Crystal & Symmetry & Functional & Net moment [μB per atom] \\
\hline
Li$_{2}$TiSe$_{3}$ & C2/m & DFT (r2SCAN) & 0.0 \\
MnSnO$_{4}$ & I4$_{1}$md & DFT (r2SCAN) & 0.0 \\
ThGeO$_{4}$ & I4$_{1}$/amd & DFT (r2SCAN) & 0.0 \\
mohite (Cu$_{2}$SnS$_{3}$) & - & DFT (PBE) & 0.0 \\
GdBi$_{3}$O$_{6}$ & P2$_{1}$/m & r2SCAN+rVV10 & 0.0 \\
Ir$_{2}$TaSi & Pnma & DFT (r2SCAN) & 0.0 \\
IrPtBe$_{2}$ & Fm$\bar{3}$m & DFT (PBE) & 0.0 \\
CaTa$_{2}$O$_{6}$ & C2/c & DFT (PBE) & 0.0 \\
LiCaP & P-62m & LAK & 0.0 \\
NaRh$_{2}$GaAs & I4mm & r2SCAN+rVV10 & 0.0 \\
BaSbO$_{3}$ & Fm$\bar{3}$m & r2SCANh & 0.0 \\
CaBeF$_{4}$ & I4$_{1}$/amd & DFT (PBE) & 0.0 \\
NbSiSeBr$_{7}$ & C2 & r2SCAN+D4 & 0.0 \\
Li$_{6}$OF$_{4}$ & C2/m & DFT (r2SCAN) & 0.0 \\
Na$_{3}$Gd$_{3}$Se$_{2}$S$_{4}$ & P$\bar{3}$m1 & DFT (PBE) & 0.0 \\
Fe$_{3}$Mo$_{2}$O$_{10}$ & P$\bar{1}$ & r2SCAN+U & 0.0 \\
ilmenite-type TiSnO$_{3}$ & R$\bar{3}$ & r2SCAN+rVV10 & 0.0 \\
SrMg(CO$_{3}$)$_{2}$ & R32 & hybrid DFT (HSE06) & 0.0 \\
EuCO$_{3}$ & R3m & r2SCAN+rVV10 & 1.4 \\
Re$_{2}$O$_{5}$F & P4/mmm & DFT (PBE) & 0.0 \\
ZrHg$_{3}$GeTe & P4/nmm & DFT (r2SCAN) & 0.0 \\
Ba$_{3}$NiRu$_{2}$O$_{9}$ & P6$_{3}$/mmc & DFT (r2SCAN) & 0.0 \\
TlGaO$_{2}$ & I$\bar{4}$2d & hybrid DFT (HSE06) & 0.0 \\
Rb$_{2}$PtI$_{4}$Cl$_{2}$ & I4/mmm & r2SCAN+rVV10 & 0.0 \\
LaBS3 & Pna21 & hybrid DFT (HSE06) & 0.0 \\
Ti$_{2}$CH & Fd$\bar{3}$m & DFT (r2SCAN) & 0.0 \\
SnBr$_{2}$ & Pmn2$_{1}$ & r2SCAN+rVV10 & 0.0 \\
SrCoCl$_{4}$ & I4$_{1}$/a & r2SCAN+U+rVV10 & 0.0 \\
2H delafossite CuAlO$_{2}$ & - & DFT (PBE) & 0.0 \\
Ba2CrRuO6 & P63mc & PBE+U & 0.0 \\
NaGd$_{2}$CuS$_{4}$ & R3m & DFT (PBE) & 0.0 \\
Si$_{2}$ON$_{2}$ & Imm2 & r2SCAN+rVV10 & 0.0 \\